AlCHfTa (space group P-6m2) by PET-OMAD-S (machine-learned potential) -> total energy with respect to the P-3m1 configuration with 0% unlike-atom pairs -13.25 meV per atom